Simulation summary

| crystal | space group | functional | result |
|---|---|---|---|
| Re$_{2}$TaTe$_{8}$W | Imm2, No. 44 | r²SCAN+rVV10 | density 9.314 g/cm³; mean distance to the nearest neighbour 2.718 Å; lattice constant a 3.652 Å; lattice constant b 27.27 Å; lattice constant c 6.296 Å; mean distance from the Ta site to its 6 nearest neighbours 2.778 Å |
| Ca$_{2}$Rh | I4/mcm, No. 140 | DFT-r2SCAN | density 3.948 g/cm³; mean distance to the nearest neighbour 2.999 Å; lattice constant a 7.007 Å; lattice constant c 6.273 Å; shortest distance from Rh to another atom 2.999 Å |
| Al$_{2}$GaP$_{3}$ | Immm, No. 71 | DFT-r2SCAN | density 3.673 g/cm³; mean distance to the nearest neighbour 2.519 Å; lattice constant a 3.592 Å; lattice constant b 5.055 Å; lattice constant c 10.79 Å; mean distance from the Al site to its 6 nearest neighbours 2.525 Å |
| CuGaOS | R3m, No. 160 | DFT-PBEsol | density 5.091 g/cm³; mean distance to the nearest neighbour 1.976 Å; lattice constant a 3.307 Å; lattice constant c 18.73 Å; mean distance from the Ga site to its 3 nearest neighbours 2.136 Å |